1. SrAgSn (Pnma): DFT (r2SCAN) average partial charge on strontium by Bader partitioning 1.37 e, average partial charge on silver by Bader partitioning -0.68 e, average partial charge on tin by Bader partitioning -0.69 e
2. C7H5Br2NS (#14): r²SCAN+rVV10 conduction-band effective mass 3.00 m_e
3. AgScTe2 (R-3m): r²SCAN+rVV10 ΔE_f -0.87 eV/atom
4. IrBiTe (#14): r²SCAN+rVV10 ε_2 at 0.5 eV excluding the intraband (Drude) term 0.68, ε_2 at 0.75 eV excluding the intraband (Drude) term 1.3, ε_2 at 1 eV excluding the intraband (Drude) term 4.5, ε_2 at 1.25 eV excluding the intraband (Drude) term 10, ε_2 at 1.5 eV excluding the intraband (Drude) term 19, ε_2 at 2 eV excluding the intraband (Drude) term 22
5. Ga2Pd6Mn (#12): DFT (r2SCAN) average partial charge on manganese by Bader partitioning 0.92 e, average partial charge on palladium by Bader partitioning -0.35 e, average partial charge on gallium by Bader partitioning 0.59 e
6. GaCuRh2 (#225): DFT (r2SCAN) per-atom electron population of the occupied Rh(4d) states 8.4, centroid of the occupied Rh 4d PDOS (E_F = 0) -2.31 eV, per-atom electron population of the occupied Cu(3d) states 9.7, centroid of the occupied Cu 3d PDOS (E_F = 0) -2.44 eV, per-atom electron population of the occupied Ga(4s) states 1.2, centroid of the occupied Ga 4s PDOS (E_F = 0) -7.07 eV
7. PtLi2PoO6 (#34): DFT (r2SCAN) conduction-band effective mass 0.71 m_e
8. PtFePbO6 (#147): DFT (r2SCAN) ab-plane effective electron mass 0.80 m_e, electron effective mass along c 0.51 m_e
9. SmO(OH) (P21/m): hybrid DFT (HSE06) (remark: 4f levels left out) computed min. direct gap 5.58 eV
10. Zn4TeSe2S (#121): DFT (r2SCAN) modulus of elasticity in shear 30.0 GPa, Young modulus 77.8 GPa, Poisson's ratio σ 0.30, ρ 5.17 g/cm³, K 63.4 GPa, elastic anisotropy index Aᵁ 0.80
11. C13H9Cu2N3O4 (#7): r²SCAN+rVV10 conduction-band effective mass along b 1.2 m_e, electron effective mass perpendicular to the ab plane 3.4 m_e, electron effective mass along the a axis 17 m_e
12. AuCaBaSi3 (#69): DFT (r2SCAN) absorptive part ε_2 of the interband dielectric function averaged from 800 to 2500 nm 15
13. MgBiLiBr6 (#163): r²SCAN+rVV10 shortest Mg–Br bond length 2.68 Å, shortest Li–Br bond length 2.79 Å, shortest Bi–Br bond length 2.86 Å
14. AuLa2Se (#63): r²SCAN+rVV10 lightness (L*) 69, a* 5, CIE b* 18, CIELAB chroma C* 19
15. ZnNa2GeBr6 (#146): r²SCAN+rVV10 shifted to the HSE06 gap direct absorption onset at α = 1 μm⁻¹ 4.23 eV, computed E_onset − E_g 0.10 eV, direct absorption onset at α = 10 μm⁻¹ 4.48 eV, α_direct at λ = 589 nm 0.00 per μm, ideal PCE at 0.5 μm absorber thickness (direct transitions only) 0.0 %
16. LaIO5 (#15): r²SCAN + spin-orbit coupling magnitude of the valence-band spin splitting 0.00 meV, valence-band spin-splitting coefficient α 0.00 eV Å, spin-orbit-induced spin splitting in the conduction band 0.00 meV, coefficient α of the linear-in-k spin splitting in the conduction band 0.00 eV Å